First-principles data

a (112̄0)-oriented GaAl₂P₂As surface in No. 156 (7.8 Å slab) was studied in PW91, where its CBM depth below vacuum equals 4.30 eV.
Within DFT-PBEsol, the neutral niobium vacancy in Nb₂TaCN₂ in No. 71 (30-atom supercell, referenced to the pure elements) is found to have a formation energy E_f of 1.44 eV.